Calculated properties

According to r2SCAN + spin-orbit coupling, clinopyroxene NaMnGe₂O₆ has an orbital moment per Mn atom for M ∥ [1 0 −0.41] of -0.004 Bohr magnetons.

At the r2SCAN with HSE06 band edges level, La on Ba's site in Ba5Ta4O15 [P-3m1] (site 2d at 1/3 2/3 0.21, in the growth that favours it most) (remark: further charges may be stable) shows a formation energy (charge +1, Fermi level at VBM) of -3.89 eV.